Simulation summary

TASK gives an N vacancy with added O near the interface of Al2O3 on Al0.25Ga0.75N(0001) (1.5 Å into the Al0.25Ga0.75N from interface 1, the Ga face, (0001), of Al0.25Ga0.75N against Al2O3) (remark: one site in one model; shallow levels aren't counted) a thermodynamically stable charge state for EF at the Al0.25Ga0.75N valence band maximum of 1 e and a most stable defect charge when the Fermi energy is at the bottom of the Al0.25Ga0.75N conduction band of -1 e.